| Compound | Case | Functional | Remark | Permeation barrier (highest point on the lowest-barrier path through the glass, relative to the free gas) [eV] |
|---|---|---|---|---|
| SiBCN (amorphous, 8 at% H, model formula Si28B24N54C8H10) | one NO molecule, at one cell's bottleneck, in a ring of 5 Si, 2 B and 7 N atoms, centred 1.27 Å from the nearest atom of the undisturbed glass, closest contact N to H 2.08 Å | PBE0-D3(BJ) on r²SCAN+rVV10 geometries | not checked against measurements; the glass is a bond-switching model; the search can miss sites where the gas takes an electron or reacts; for the intact gas, which may also react with the glass | 0.93 |